DFT results

O/Ru(0001) after exposure to 30 L of O₂ at 400 K was studied in kinetic Monte Carlo on BEEF-vdW (VASP), where its oxygen surface coverage equals 0.72 ML.